{"compound": "bare Ru(0001) versus methylated amorphous SiO2 (a model of SiOCH), with 2.8 Si-CH3 and 1.4 OH per nm²", "system": "initial uptake of bis(ethylcyclopentadienyl)ruthenium after the inhibitor acetylacetone (enol) (100 Pa; a full layer wherever it stays), precursor at 10 Pa", "method": "transition-state theory on rev-vdW-DF2//r2SCAN+rVV10 (no better than guessing on published processes)", "remark": "this method missed its lab check on sticking probabilities; first steps on ideal surfaces, not a film's selectivity; one patch of a glass that a learned potential made; the slab may have a lower form; this approach missed its lab check on selectivity; uptake on Ru(0001) is rough; uptake on SiOCH may be too high", "log10[uptake rate on Ru(0001) / uptake rate on SiOCH] at 250 °C": 12.4, "log10[uptake rate on Ru(0001) / uptake rate on SiOCH] at 350 °C": 9.7}